* CGe7Si4Sn4 (Pm), point defect Vac_Ge^0 (site 2 of 7), 32-atom supercell, elemental reference states: LDA (remark: doubtful: it includes the strain energy of another functional's geometry) formation energy E_f 2.78 eV
* F6GaTi (R-3), point defect Vac_Ti^0, 32-atom supercell, elemental reference states: PET-OMat-S (machine-learned potential) formation energy E_f 5.57 eV
* Mg2PdSr (Cmcm), point defect H_i^0, 32-atom supercell, elemental reference states: GGA-PBEsol formation energy E_f -0.39 eV
* CuHfMgZn (F-43m), point defect Hf_Cu^0, 32-atom supercell, elemental reference states: GGA-PBEsol formation energy E_f 1.87 eV
* Ag3BaIn4 (P4/mmm), point defect Vac_Ag^0 (5-fold site), 32-atom supercell, elemental reference states: MACE-MPA-0 (machine-learned potential) formation energy E_f 0.60 eV
* S8Zr5 (R-3m), point defect Vac_Zr^0 (site 2 of 3), Zr-rich limit, 26-atom supercell: r²SCAN formation energy E_f 2.56 eV
* Al2AsBi (I-42d), point defect As_Al^0, 32-atom supercell, elemental reference states: HSE (remark: doubtful: it includes the strain energy of another functional's geometry) formation energy E_f 1.91 eV
* AlC2MoTi2 (P63mc), point defect Ti_Al^0, 48-atom supercell, elemental reference states: GGA-PBEsol formation energy E_f 0.99 eV